DFT results

According to PBEsol on HSE06 geometries, Ge at the Ga position adjacent to Cd at the Ga position in wurtzite gallium nitride (space group P6_3mc, no. 186) (charge +1, spin 1/2, about C1 symmetry, nucleus: Ga with 4 N at 1.93 to 1.95 Å, 1.95 Å from the atom with the most spin, the higher in isotropic coupling's size of 2 such) (remark: the isotropic part lacks core polarization) has a ⁶⁹Ga isotropic hyperfine coupling of -43.6 MHz and a dipolar hyperfine coupling T(⁶⁹Ga) (A∥ = A_iso + 2T) of 1.86 MHz.